DFT-r2SCAN predicts that Sr2CuP2 in C2/m, no. 12 has a L* of 67, an a* value of -1, a b* coordinate in CIELAB colour space of 1 and a CIELAB chroma of 1.

DFT-r2SCAN predicts that Li2AuSn2 in I4_1/amd, no. 141 has a L* of 65, an a* value of 4, a b* coordinate in CIELAB colour space of -10 and a CIELAB chroma of 11.